First-principles data

reaction Ti(CH3)2Cp2(g) + SiCl4(g) → TiSi(s) + 6 C2H2(g) + 4 HCl(g) by CCSD(T) with measured sublimation enthalpies and rev-vdW-DF2's formation energy of the solid → reaction enthalpy at 298 K 15.17 eV
gaseous YCp2H, name: bis(cyclopentadienyl)hydridoyttrium by ωB97X-D3(BJ) → shortest Y-C distance (center to ligand) 2.605 Å, longest Y-C distance (center to ligand) 2.614 Å, Y-H distance (center to ligand) 2.012 Å, Cp-Y-Cp angle 136 degrees, Cp-Y-H angle 112 degrees
OH-containing amorphous SiO$_2$ (OH/Si molar ratio 1/6, cell composition Si$_{36}$O$_{75}$H$_6$), one NO molecule, at one cell's lowest site, centred 3.19 Å from the nearest atom of the undisturbed glass, closest contact N to O 2.99 Å by PBE0-D3(BJ) on r2SCAN+rVV10 geometries (remark: not checked against measurements; the glass is a bond-switching model; the search can miss sites where the gas takes an electron or reacts) → solution energy (from the free gas, negative if bound) -0.30 eV
amorphous In-Ga-Zn oxide (In:Ga:Zn = 2:1:2), Ga atom (neighbours O at 1.84, 1.85 and 1.86 Å; H at 1.62 Å; nearest metal Zn at 2.95 Å; 1.62 Å from the defect) at an O vacancy holding one H (charge +1; as H on metal; the missing O was bonded to 1 In, 1 Ga and 1 Zn; nearest metals Ga at 1.9 Å, Zn at 2.2 Å, Zn at 2.7 Å, In at 3.0 Å and Ga at 3.7 Å) by LAK on r2SCAN geometries (remark: such values missed their lab check; a learned potential made the glass) → quadrupole coupling C_Q of ⁷¹Ga -10.2 MHz, field-gradient asymmetry η 0.64
bare anatase TiO2(101), C atom (bonded to 2 H, C and Al; one of 2 alike) of intact adsorbed AlEt3, coverage 0.86 per nm² by r2SCAN ΔSCF on r2SCAN+rVV10 geometries (remark: not checked against measurements; at best metastable, as a reacted form is lower) → core-level C 1s binding-energy shift (relative to C bonded to 2 H, C and Al in gaseous AlEt3) -1.24 eV, initial-state part of the C 1s shift (relative to C bonded to 2 H, C and Al in gaseous AlEt3) -0.09 eV, final-state (screening) part of the C 1s shift (relative to C bonded to 2 H, C and Al in gaseous AlEt3) -1.15 eV
Ga$_2$O$_3$ in the amorphous phase, O atom (bonded to 4 Ga; 3.58 Å from the defect) at an O vacancy (charge +2; the missing O was bonded to 3 Ga; nearest metals Ga at 1.7 Å, Ga at 2.0 Å, Ga at 2.8 Å, Ga at 3.3 Å and Ga at 3.3 Å) by LAK on r2SCAN geometries (remark: such values missed their lab check; a learned potential made the glass; includes a lasting rearrangement of the glass) → quadrupole coupling C_Q of ¹⁷O 2.04 MHz
bare Al(111), ordered monolayer of the phosphonic acid C4H11O3P (R-PO(OH)2 → RPO3* + H2, R = butyl), 3.63 molecules per nm², 1 per cell by rev-vdW-DF2 (remark: this kind of calculation missed its lab check) → monolayer thickness (from the uncoated surface's top atom to the molecules', not counting H) 6.8 Å
monoclinic hafnia (space group P2$_1$/c), Sr–H defect pair (Sr$_\text{Hf}$–H$_\text{i}$), charge 0, spin 1/2, about C1 symmetry, nucleus: Hf with 7 O at 1.97 to 2.32 Å, 2.1 Å from the atom with the most spin by PBEsol on HSE06 geometries (remark: this charge is never the stable one; the isotropic part lacks core polarization) → isotropic ¹⁷⁷Hf hyperfine coupling a -15.5 MHz, axial ¹⁷⁷Hf hyperfine coupling b (A∥ = a + 2b) -1.02 MHz
zinc-blende boron nitride, Zr substituting for B, neutral, 1 unpaired electron, 1e20 defects/cm³, 300 K, relaxation-time approximation by HSE06 (partly with r2SCAN force constants) + T-matrix and Boltzmann transport (remark: the same calculation in r2SCAN missed its lab check; leaves out scattering by the defect's spin or reorientation; from a small supercell, whose images affect the defect strongly; the force constants are rough) → phonon frequency (below which 50% of the heat is carried) 12 THz, phonon mean free path (below which 50% of the heat is carried) 80 nm
low-cristobalite SiO$_2$(101) (single-silanol coverage: 4.9 nm⁻²), band of the O-H stretch of OH bonded to Si (one mode per cell) at the reacting site after the step Ge-O-H* + HfCl4 → Ge-O-HfCl3* + HCl (earlier: GeCl4 binds at O-H and loses Cl as HCl, then H2O replaces the grafted group's Cl with OH, releasing HCl (three times)), 1.6 nm² cell by r2SCAN+rVV10 (remark: the product may have lower forms) → mean length of the stretching bonds 0.961 Å, Cartesian force constant between the bond's two atoms (along the bond) 50.1 eV/Å²
Si (silicon) (space group Fd$\bar{3}$m), ordered alloy with Te substituting for 1 of 16 Si atoms, neutral Si15Te cell of symmetry R3m, in shear on (111) along [11-2], other stresses relaxed by r²SCAN (remark: the structure may change to another form before the highest stress; the cell distorts with no load, and only one orientation of that was followed; a metastable form, as the cell has a lower one with no load) → volume change (at 31.5% shear strain) -3.2 %, volume change (at 35% shear strain) -4.0 %, volume change (at 38.5% shear strain) -4.9 %, volume change (at 42% shear strain) -6.0 %, volume change (at 45.5% shear strain) -7.1 %
aqueous oxidation of the Si-H bond of an edge SiH-H group on an H-capped ten-atom silicon cage modelling the Si(100) face, by H$_2$O$_2$ with HCl, 3 further explicit waters, etchant at 1 mol/L, its parts already together, one-step oxidation by ωB97M-V/SMD//B3LYP-D4 (remark: this method missed its lab check; the change with temperature is unreliable; probably too high, as this functional overestimates saddles with a long O-O bond) → Gibbs energy barrier at 80 °C (largest rise from the reactants or any minimum reached first) 150.1 kJ/mol, log10 of the Eyring rate per bond in s⁻¹ (80 °C, 1 mol/L of preassociated etchant) -9.3
GaAs (gallium arsenide) (space group F$\bar{4}$3m), interstitial beryllium at the 90° Shockley partial with an arsenic core, Burgers vector 1/6⟨112⟩, line along ⟨110⟩, glide plane (111), core structure: glide set, with the double-period reconstruction, one defect per 16.0 Å of line by HSE06 on r2SCAN geometries (remark: not checked against measurements; includes the potential of a charged line, which depends on the cell) → transition level above the bulk valence band (0/-2, at the core) 0.52 eV, transition level above the bulk valence band (-2/-3, at the core) 1.02 eV
F(ads) on the (Si,Ti)-terminated (0001) face of Ti$_5$Si$_3$, the most weakly bound atom of an adsorbed layer of 4.2 F atoms/nm² (2 per cell), with the others left on the surface, most stable site by rev-vdW-DF2 → height of F above the clean surface's top atoms 2.02 Å, distance from F to the nearest Ti 1.80 Å, distance from F to the nearest other F of the layer 2.70 Å, Bader charge of F -0.62 e
interstitial C near the interface between nitrided SiO$_2$ and the polar faces of 4H-SiC, 0.6 Å into the amorphous SiO2 from interface 2, the C face, (000-1), of 4H-SiC against nitrided SiO2, bonded to 1 C + 3 Si at charge +2, bonded to 1 C + 2 Si at charge -4 by r²SCAN (remark: one site in one model; includes a wider rearrangement of the stack; its rebonding leaves an atom further out short of a bond; the defect moves or rebonds away from this site; the same calculation in HSE06 missed its lab check) → effective correlation energy U (charge -1) 0.33 eV
reaction Ir(CH2CHCHCH2)(Cp)* → Ir(cyclo[CCHCHCHCH])(CH2CHCHCH2)* + H* on Ir(211) precovered with 1.6 (Cp) per nm², 1.82 nm² cell by RPBE//rev-vdW-DF2 (remark: the barrier may be too high, as the path starts above the reactants' lowest state) → activation barrier from the adsorbed reactant 1.95 eV, energy of the transition state relative to the gas-phase reactant 0.48 eV, energy of the transition state less that on the clean surface, both relative to the gas 1.97 eV
gas-phase silylation TS for IrCl(CO)$_3$ + Si$_2$Cl$_6$ → Ir(SiCl$_3$)(CO)$_3$ + SiCl$_4$, singlet path, step 2 of 2 by ωB97X-D3(BJ) → C-Si Mayer bond order (longer additional bond between the two reactants) 0.13, total Hirshfeld charge on the first reactant's atoms 0.17 e
the reaction Si3H8* → SiH3SiH2* + SiH3* on Si-terminated Mo3Si(110) precovered with 7.4 Br per nm², 1.35 nm² cell by r2SCAN+rVV10//rev-vdW-DF2 (remark: not checked against measurements; it may split as it lands; the layer rearranges into a higher form than its reference, and a lower one may exist; an adsorbed state may be short-lived) → reaction energy (each species adsorbed separately) 0.61 eV
HfSiO4 (space group I41/amd), Ir on Si's site by DD-RSH-CAM → distance from the Ir atom to its nearest neighbour, O (charge +2) 1.73 Å, displacement of the Ir atom from the lattice site (charge +2) 0.30 Å, distance from the Ir atom to its nearest neighbour, O (charge +1) 1.79 Å, displacement of the Ir atom from the lattice site (charge +1) 0.00 Å, distance from the Ir atom to its nearest neighbour, O (charge 0) 1.84 Å, displacement of the Ir atom from the lattice site (charge 0) 0.01 Å
a-In–Ga–Zn–O with cation ratio In:Ga:Zn = 2:3:1, Ga atom (bonded to 4 O; 3.37 Å from the defect) at interstitial H (charge +1; as a hydroxyl; nearest metals Ga at 2.6 Å, Zn at 2.6 Å, In at 2.7 Å, In at 2.7 Å and In at 2.7 Å) by r²SCAN (remark: not checked against measurements; a learned potential made the glass; the structure isn't a minimum in HSE06; includes a lasting rearrangement of the glass; without the cell's charged background, about 0.2 eV higher per unit of positive charge; with the core hole its sign may differ) → initial-state Ga 1s binding-energy shift (relative to its element's mean in the defect-free film) -0.13 eV, initial-state Ga 1s binding-energy shift (relative to the same atom without the defect) -0.27 eV
aqueous cleavage of the Si-O bond of Si-OH at a corner of the cage Si4O6, whose other corners bear H (a cluster model of SiO2) by HF2⁻, 3 further explicit waters, etchant at 1 mol/L, associative path by ωB97M-V/SMD//B3LYP-D4 (remark: this method missed its lab check) → electronic energy of the product complex relative to the separated reactants -84.4 kJ/mol
amorphous In-Ga-Zn oxide (In:Ga:Zn = 1:3:6), Zn atom (with a share of the trapped electrons; neighbours O at 1.90, 1.99 and 2.07 Å; nearest metal Ga at 2.38 Å; 4.61 Å from the defect) at an O vacancy holding one H (charge -1; as H on metal; the missing O was bonded to 2 Ga and 1 Zn; nearest metals Ga at 1.7 Å, Zn at 1.9 Å, Ga at 2.5 Å, Zn at 3.2 Å and Ga at 3.3 Å) by r²SCAN (remark: such values missed their lab check; a learned potential made the glass; it may ionize in a larger cell; metals trap two of the electrons, and in HSE06 such forms are almost never as stable as charge +1) → quadrupole coupling C_Q of ⁶⁷Zn -23.7 MHz, field-gradient asymmetry η 0.40
AlI$_3$/CoAl(110) adsorption system (Al/Co-terminated, 6.6 CO/nm² preadsorbed), 0.91 nm² cell by rev-vdW-DF2 → net Bader charge on the adsorbate 0.41 e, work function change on adsorption 0.00 eV, highest harmonic wavenumber of the adsorbate 413 cm-1
HfO$_2$:Gd (Pca2₁, 6.25% cation-site substitution, 1.56% of O sites vacant for charge balance), (001) film at -3% biaxial strain, one quasi-random Hf30Gd2O63 cell, uniform polarization reversal with oxygen crossing the cation planes, through Pbcm by HSE06 on r2SCAN+rVV10 geometries (remark: not checked against measurements) → switching barrier 138.0 meV per formula unit
SiC (silicon carbide) (space group F$\bar{4}$3m), Be substituting for Si at the C core of the Lomer edge dislocation, Burgers vector 1/2⟨110⟩, line along ⟨110⟩, glide plane (001), core structure: 5/7 ring, one defect per 12.3 Å of line by r²SCAN (remark: this method missed its lab check in Si; the crystal between the cell's cores is strongly sheared) → binding energy to the dislocation (positive if they attract, Fermi level at mid-gap, charge 0 at the core and -1 in the bulk) 1.06 eV, binding energy to the dislocation (positive if they attract, charge 0) 1.75 eV, binding energy to the dislocation (positive if they attract, charge -1) 0.95 eV, binding energy to the dislocation (positive if they attract, charge -2) 0.96 eV
H$_2$O$_2$-induced Hf–N bond breaking without O–O dissociation at an oxidized hafnium nitride surface in water (cluster model: HfF$_3$-NH$_2$), 3 further explicit waters, etchant at 1 mol/L, a path on which the metal first binds the new group by ωB97M-V/SMD//B3LYP-D4 (remark: this method missed its lab check; the metal has fewer neighbors than in many solids, so may react far more easily than its film; the metal may hold too few waters; ωB97M-V's barriers on metals are below measured ones) → Gibbs energy barrier at 25 °C (largest rise from the reactants or any minimum reached first) 42.3 kJ/mol, log10 of the Eyring rate per bond in s⁻¹ (25 °C, 1 mol/L of etchant) 5.4
CCHCHCHC* → CHCHCHC* + C* step on the mixed Mo/Si-terminated (110) surface of tetragonal MoSi$_2$ by harmonic transition-state theory on RPBE//rev-vdW-DF2 → log10 of the forward rate constant in s⁻¹ (200 °C) 1.6, log10 of the forward rate constant in s⁻¹ (300 °C) 3.7, log10 of the forward rate constant in s⁻¹ (400 °C) 5.1, log10 of the backward rate constant in s⁻¹ (300 °C, per site at unit coverages) 5.7
CH$_3$O adsorbed on the (0001) face of ruthenium already covered with 1.3 cyclopentadienyl ligands per square nanometer, 1.59 nm² cell by rev-vdW-DF2 (remark: this method missed its lab check on clean surfaces) → formation energy (against CH4(g), H2O(g) and H2(g)) 0.43 eV
Cu (space group Fm-3m), cleavage through a sheet of Mn on Cu sites in the (111) plane, 6.03 Mn per nm² or 1 per 3 primitive cells of the plane, neutral cell, cut between atomic planes 2.06 Å apart by r²SCAN → traction (at a rigid opening of 0.25 Å) 18.3 GPa, traction (at a rigid opening of 0.45 Å) 21.9 GPa, traction (at a rigid opening of 0.49 Å) 22.0 GPa, traction (at a rigid opening of 0.65 Å) 21.0 GPa, traction (at a rigid opening of 0.9 Å) 17.7 GPa, traction (at a rigid opening of 1.4 Å) 10.7 GPa
Ti-site Sn at the (131) twin boundary in the C54 phase of TiSi$_2$, one solute atom per 0.73 nm², with a the shortest axis and c the longest by RPBE (remark: not checked against measurements) → segregation energy from a substitutional site in bulk TiSi2 (negative if bound) (most stable site) -0.49 eV
ordered Hf$_{0.5}$Zr$_{0.5}$O$_2$ (space group Pc), Y–H defect pair (Y$_\text{Hf}$–H$_\text{i}$), polar orthorhombic phase, Hf and Zr in alternate (001) planes, charge +1, spin 1/2, about C1 symmetry, nucleus: O with 2 Zr at 2.08 to 2.15 Å, 1 Hf at 2.17 Å and 1 Y at 3.06 Å, 2.74 Å from the atom with the most spin by PBEsol on HSE06 geometries → isotropic ¹⁷O hyperfine coupling a -5.79 MHz, axial ¹⁷O hyperfine coupling b (A∥ = a + 2b) -11.7 MHz, quadrupole coupling eQVzz/h of ¹⁷O 0.84 MHz, net spin on the atom (in its Voronoi cell) 0.075 electrons
AlOs (space group Pm$\bar{3}$m), free-standing (111) nanofilm (thickness 1.82 nm), 21 atomic layers, both faces Al-terminated by r²SCAN → density of states at the Fermi level 0.744 states/(eV atom)